Simulation summary

Task: estimate the RPBE//rev-vdW-DF2 result for SiF* → F* + Si* on Ni-terminated δ-Ni2Si(100) (b < a < c setting).
Answer: forward activation barrier from the adsorbed reactant 1.34 eV

Q: What does PBE0-D3(BJ)//ωB97X-D3(BJ) give for the gas-phase ion-pair formation e⁻ + Ru(dmbd)(CO) → Ru(CO)⁻ + dmbd⁺ + e⁻ (dmbd: 2,3-dimethylbutadiene) (remark: not checked against measurements)?
A: The thermochemical threshold at 0 K is 9.88 eV.

Task: estimate the r²SCAN ΔSCF on r²SCAN+rVV10 geometries result for a Si atom (in C2H6FSi; bonded to F and 2 C, and to Ru of the surface) of reacted SiMe3F (split into C2H6FSi (on Ru) and CH3 (on Ru)) on clean (110) surface of RuAl (adsorbed at an areal density of 1.00/nm²) (remark: not checked against measurements; other products may be lower).
Answer: core-level Si 2p3/2 binding-energy shift (relative to Si bonded to F and 3 C in gaseous SiMe3F, after adding the adsorbate-free surface's work function) -2.06 eV, initial-state part of the Si 2p3/2 shift (relative to Si bonded to F and 3 C in gaseous SiMe3F, after adding the adsorbate-free surface's work function) 0.76 eV and final-state (screening) part of the Si 2p3/2 shift (relative to Si bonded to F and 3 C in gaseous SiMe3F, after adding the adsorbate-free surface's work function) -2.82 eV

Q: What does PBE0-D3(BJ)//ωB97X-D3(BJ) give for the gas-phase dissociation B(CH2Ph)Cl2 → BCl2 + CH2Ph (remark: not checked against measurements)?
A: The BDE at 0 K is 3.80 eV.

Task: estimate the RPBE//rev-vdW-DF2 result for the surface reaction MoCl4_ads + Si_ads → MoCl3_ads + SiCl_ads on Si-terminated tetragonal MoSi2(112) (remark: this method puts whole depositions too far uphill; the surface itself rearranges).
Answer: reaction energy at infinite separation of the adsorbed species -1.67 eV

Task: estimate the r²SCAN+rVV10 result for Ga on Mo's site in free-standing monolayer 2H-MoS2.
Answer: favored charge state with the Fermi energy at the gap centre 0.00 e

Q: What does PBEsol ΔSCF on r²SCAN+rVV10 geometries give for a Hf atom (bonded to 4 Cl, and to 2 O of the surface) of intact adsorbed HfCl4 on AlN(10-10), with one OH on each top Al and one H on each top N (coverage 1.08 per nm²) (remark: not checked against measurements; the surface is metastable, as it has a lower form; less sure for a transition metal in a compound)?
A: The hafnium 4f7/2 core-electron binding energy shift (ΔCEBE) from Hf bonded to 4 Cl in gaseous HfCl4 is -2.41 eV.

Q: What does HSE06 ΔSCF on r²SCAN+rVV10 geometries give for a C atom (bonded to H and 2 C, and to Al of the surface) of intact adsorbed ZrCp(NMe2)3 on bare α-Al2O3(0001) (coverage 0.73 per nm²) (remark: its lab check passed, but had no case like this; partly dissociated, with a bond stretched by over 18%; at best metastable, as a reacted form is lower)?
A: The C 1s BE (vs. E_vac of the adsorbate-free surface, one-point calibration to experiment) is 289.40 eV.

Q: What does ωB97X-D3(BJ) give for gaseous Ir(PF3)4 (name: tetrakis(trifluorophosphine)iridium)?
A: The Hirshfeld charge q(Ir) is -0.24 e, the Hirshfeld charge on each trifluorophosphine ligand is 0.06 e, the net Hirshfeld spin population at the Ir site is 0.42 and the Hirshfeld spin population on each trifluorophosphine ligand is 0.14.

Q: What does PBEsol give for Ba-substituted rutile TiO2 (8-f.u. supercell, 2 Ba_Ti, 2 oxygen vacancies) (lowest arrangement found, stress-free, space group Ima2) (remark: not checked against measurements; the rutile cell is probably only metastable; the rutile cell is partly reconstructed; functionals give different space groups)?
A: The lowest zone-center optical phonon frequency of the 22-atom cell without LO-TO splitting is 76 cm-1 and the frequency of the highest zone-center optical mode (22 atoms per cell, no LO/TO splitting) is 854 cm-1.

Task: estimate the RPBE + harmonic transition-state theory on rescaled r²SCAN geometries and vibrations result for interstitial Cl (Cl_i) diffusion in hexagonal ruthenium (P6_3/mmc) (slowest diffusion direction, almost isotropic) (remark: not checked against measurements; the small cell strains the interstitial, raising its energy; the small cell strains the saddle, raising its energy; most of the impurity would be trapped at vacancies, so a measured diffusivity would be lower).
Answer: common logarithm of the diffusion constant in m² s⁻¹ at 100 °C -17.5, common logarithm of the diffusion constant in m² s⁻¹ at 400 °C -12.6, common logarithm of the diffusion constant in m² s⁻¹ at 800 °C -10.4, activation energy for diffusion from the Arrhenius slope at 400 °C 0.81 eV and common logarithm of the diffusion frequency factor D₀ in m²/s at 400 °C -6.6

Task: estimate the harmonic transition-state theory on RPBE//rev-vdW-DF2 result for the reaction CH2C(O)CHC(CH2)O* + O* → CH2C(O)CHC(CH)O* + OH* on the Mo(111) surface.
Answer: log10 of the forward reaction rate per site in s⁻¹ at unit coverages and 200 °C 1.0, log10 of the forward reaction rate per site in s⁻¹ at unit coverages and 300 °C 3.1, log10 of the forward reaction rate per site in s⁻¹ at unit coverages and 400 °C 4.6 and log10 of the site-normalized backward rate constant in s⁻¹ at unit coverages, 300 °C 6.6

Q: What does RPBE//r²SCAN+rVV10 give for the etch step CCl4(g) → CCl3 (near the surface, with no covalent bond to it) + Cl (on 1 Hf), where the CCl3 is held as a cation (CCl4 breaking its C-Cl bond) on bare monoclinic HfO2(-111) (1.31 nm² cell) (remark: not checked against measurements)?
A: The reactant adsorption energy before reaction (negative means binding) is 0.38 eV and the energy change from the separated reactants to the product is 1.40 eV.

Q: What does PBE0-D3(BJ) give for the gas-phase reaction CaI2 → CaI + I?
A: The Ca-I bond length to the leaving ligand in the reactant is 2.820 Å, the total Wiberg-Mayer bond order to the leaving ligand is 0.45, the relaxed force constant of the bond that breaks is 108 N/m, the Bader fragment charge of the leaving ligand before dissociation is -0.79 e and the vertical electronic dissociation energy (unrelaxed fragments) is 382 kJ mol⁻¹.

Q: What does HSE06 on r²SCAN geometries give for an In atom (with a share of the trapped electrons; neighbours O at 2.20, 2.24, 2.27 and 2.33 Å; nearest metal Zn at 2.77 Å; 1.72 Å from the defect) at an O vacancy (charge 0; the missing O was bonded to 2 In and 2 Zn; nearest metals Zn at 1.7 Å, In at 1.7 Å, In at 2.3 Å, Zn at 3.0 Å and Ga at 3.5 Å) in amorphous oxide with a metal composition of In:Ga:Zn = 1:1:2 (remark: such values missed their lab check, which had only other elements; a learned potential made the glass; the structure isn't a minimum in HSE06; the sign means little, as η is near 1)?
A: The indium-115 quadrupolar coupling C_Q is 211 MHz and the η (EFG) is 0.86.

Q: What does rev-vdW-DF2 give for CHCO/Pt(111)?
A: The minimum bond length from adsorbed-species carbon to surface platinum is 2.04 Å, the d_C–H of the adsorbed species is 1.10 Å, the d_C–C of the adsorbed species is 1.46 Å and the d_C–O of the adsorbed species is 1.20 Å.

Q: What does ωB97M-V//ωB97X-D3(BJ) give for gaseous NiCl(NCMe) (name: (acetonitrile)chloronickel) (remark: not checked against measurements)?
A: The adiabatic IE is 7.72 eV.

Q: What does transition-state theory on optB88-vdW//r²SCAN+rVV10 give for tetrakis(dimethylamido)hafnium adsorbed on a full inhibitor layer of bis(dimethylamino)dimethylsilane (bound by SiMe2(NMe2)2 + H* → SiC4H12N* + C2H7N; 2.3 per nm²), less one molecule per cell, on hydroxylated m-ZrO2(-111) with 4.5 bridging OH/nm² (lateral cell area 1.33 nm², under 10 Pa of gas) (remark: not checked against measurements; with estimated vibrations)?
A: The log10 θ_mol,eq (fractional, non-reactive) at 250 °C is -3.0.

Task: estimate the HSE06 on r²SCAN geometries result for an H atom (neighbours Ga at 1.58 Å (which has 3 O), Ga at 1.86 Å (4 O); nearest O at 2.42 and 2.44 Å) at interstitial H (charge -1; as H on metal; nearest metals Ga at 1.6 Å, Ga at 1.9 Å, Ga at 2.6 Å, Zn at 2.7 Å and Zn at 3.2 Å) in non-crystalline Ga-Zn oxide of metal composition Ga:Zn = 2:1 (remark: such values missed their lab check, which had only other elements; a learned potential made the glass; usually not the lowest form at this charge).
Answer: ²H quadrupole coupling C_Q (eQV_zz/h) 0.087 MHz and η (EFG) 0.24

Q: What does rev-vdW-DF2 give for Sc(C2H5)I2 on Al/Sc-terminated Al3Sc(111) (remark: this method missed its lab check)?
A: The formation energy w.r.t. Sc(s) + CH4(g) + HI(g) + H2(g) is -4.29 eV.

Task: estimate the r2SCAN result for Sc on Ni's site in MnP-type NiSi (Pnma) (remark: not checked against measurements).
Answer: lowest eigenvalue of the elastic dipole tensor (positive for lattice expansion) 14.5 eV, P_2, elastic dipole tensor eigenvalue with P_1 ≤ P_2 ≤ P_3 (positive for expansion) 15.4 eV and largest principal value of the elastic dipole tensor (positive for lattice expansion) 16.9 eV

Task: estimate the r²SCAN+rVV10 result for La,Sc-codoped polar orthorhombic (Pca2_1) HfO2 with La on 6.25% and Sc on 6.25% of the cation sites and compensating vacancies on 3.12% of the O sites (fully relaxed, single Hf28La2Sc2O62 SQS).
Answer: crystallographic density 9.800 g/cm3 and effective polar-mode frequency 296 cm-1

Q: What does PBEsol give for orthorhombic Sn2NiLa (Cmcm) (after r2SCAN structural relaxation, unit cell with a < c < b)?
A: The ballistic conductance per unit area across the (001) plane is 0.457 ×10¹⁵ S/m², the ballistic conductance per unit area across the (100) plane is 0.433 ×10¹⁵ S/m², the ballistic conductance per unit area across the (010) plane is 0.340 ×10¹⁵ S/m², the ballistic conductance per unit area across the (110) plane is 0.432 ×10¹⁵ S/m², the ballistic conductance per unit area across the (101) plane is 0.439 ×10¹⁵ S/m² and the ballistic conductance per unit area across the (011) plane is 0.455 ×10¹⁵ S/m².

Task: estimate the B2GP-PLYP-D3(BJ)//ωB97X-D3(BJ) result for gaseous Mo(NtBu) (name: (tert-butylimido)molybdenum) (remark: not checked against measurements; spin-contaminated).
Answer: anion vertical detachment energy 0.89 eV

Q: What does HISS give for an interstitial O2 molecule in amorphous In-Ga oxide (In:Ga = 1:2) (at a site beside a void where it rests at charge 0 as a triplet O2 molecule, with O bonded to no metal, and O bonded to no metal) (remark: a learned potential made the glass; not checked against measurements, and a related check on crystals missed; one site in one model)?
A: The (2-/0) transition level below the conduction band is 1.42 eV, the (-/0) acceptor level below the conduction band is 1.93 eV and the (2-/-) double acceptor level below the conduction band is 0.92 eV.

Q: What does PBEsol ΔSCF on r²SCAN geometries give for an In_Zn-Cu_Zn pair in wurtzite zinc oxide (charge 0, atom: In with 4 O at 2.03 to 2.12 Å, part of the defect) (remark: such values missed their lab check, which had only other elements)?
A: The In 3d XPS chemical shift vs. In on the Zn site (q = +1) is -0.61 eV.

Task: estimate the r²SCAN-D4//PBE0-D3(BJ) result for the gas-phase reaction Cu(hfac)(cod) → Cu(hfac) + cod (cod: 1,5-cyclooctadiene, hfac: hexafluoroacetylacetonate) (remark: not checked against measurements).
Answer: reaction enthalpy at 298 K 217.5 kJ mol⁻¹

Q: What does rev-vdW-DF2 give for the reaction CH3CH2CH* → CH3CH2C* + H* on Si-terminated PtSi(011) (axes b < a < c) (remark: this method missed its lab check)?
A: The forward activation barrier from the adsorbed reactant is 1.56 eV.

Q: What does PBEsol give for 6.25 cat.% Gd + 6.25 cat.% Sc co-doped tetragonal HfO2 (P42/nmc) with compensating O vacancies on 3.12% of O sites (fully relaxed, single Hf28Gd2Sc2O62 SQS) (remark: the same calculation in r2SCAN+rVV10 missed its lab check; the tetragonal cell is distorted, and is tetragonal only on average)?
A: The ΔE relative to the polar Pca2_1 phase is -9.6 meV per formula unit.

Q: What does PBEsol give for tetragonal (P42/nmc) ZrO2 with Zn on 6.25% of the cation sites and compensating vacancies on 3.12% of the O sites (stress-free, one quasi-random Zr30Zn2O62 cell) (remark: not checked against measurements)?
A: The minimum pseudocubic lattice parameter is 5.070 Å, the intermediate edge length of the pseudocubic cell is 5.076 Å and the longest edge of the pseudocubic cell is 5.159 Å.

Task: estimate the rev-vdW-DF2//r²SCAN+rVV10 result for the reaction SiMe3(NMe2) → SiMe3* + NMe2* (dissociative adsorption) on W(110) with an ordered (2×1) O adlayer in triply coordinated sites at θ = 1/2 (cell cross-section 1.13 nm² parallel to the surface) (remark: not checked against measurements).
Answer: reactant adsorption energy (negative if bound) -0.67 eV, energy change on going from the separated reactants to the product -1.26 eV and reaction energy relative to the separated reactants, product at the best site found -1.66 eV

Q: What does r2SCAN give for an O atom (bonded to 3 In; 3.88 Å from the defect) at interstitial H (charge +1; as a hydroxyl; nearest metals In at 2.6 Å, In at 2.6 Å, Zn at 3.7 Å, Zn at 3.7 Å and Zn at 3.8 Å) in low-density amorphous InGaZnO4 (4.75 g/cm³) (remark: such values missed their lab check; a learned potential made the glass)?
A: The ¹⁷O quadrupole coupling C_Q (eQV_zz/h) is 5.80 MHz and the η (EFG) is 0.48.